DFT results

gaseous GeF2Br⁺, singlet, cation of: bromodifluorogermyl radical; ωB97X-D3(BJ); q_Hirshfeld(Ge): 0.93 e; net charge on each F atom from Hirshfeld population analysis: -0.10 e; q_Hirshfeld(Br): 0.27 e